First-principles data

At the transition-state theory on rev-vdW-DF2//r2SCAN+rVV10 level, the reaction [C6H6N]* + HfCl4 → Cl* + [C6H6N]HfCl3 at a full inhibitor layer of aniline (bound by aniline + OH* → C6H6N* + H2O; 4.6 per nm²) on surface-hydroxylated (-111)-oriented monoclinic HfO2 carrying 2.3 terminally bound and 2.3 bridged OH per nm² (1.31 nm² cell, gas at 10 Pa) (remark: not checked against measurements; a higher saddle may lie on the way; an unconfirmed saddle; with estimated vibrations) shows an activation energy for reaction out of the adsorbed state from the Arrhenius equation at 250 °C of 2.99 eV, a log10(k/s⁻¹) from the adsorbed state at 250 °C of -17.6, a log10(k_rev/s⁻¹) at 250 °C of -16.1 and a lg of the reactive collision probability at the surface at 250 °C of -32.3.